Al2NP (space group P-6m2) by PET-OMAD-S (machine-learned potential) (remark: doubtful: it includes the strain energy of another functional's geometry) → E_f 0.18 eV/atom
KSnPBr2 (space group P-6m2) by PET-MAD-S 1.6 (machine-learned potential) → E_f -0.82 eV/atom
ordered HfS1.5Te0.5 (space group P3m1) by r2SCAN+rVV10 → E_f -1.42 eV/atom
LuInScAlO6 (space group R3) by WC (remark: doubtful: it includes the strain energy of another functional's geometry) → E_f -2.96 eV/atom
ordered In0.5Ga0.5AlO3 (space group R3), -3.6% biaxial strain in the (0001) plane by DFT (PBEsol) → m_e* 0.33 m_0
Sn2GeN4 (space group P2_1/m) by DFT (PBEsol) → bulk modulus B_0 136 GPa
InLi3O2 (space group Cmce) by DFT-LDA → theoretical E_g 0.00 eV
ordered Sn0.5Ge0.5Te (space group Pmn2_1), at 4 GPa by r2SCAN+rVV10 → D(E_F) 0.066 states/eV per atom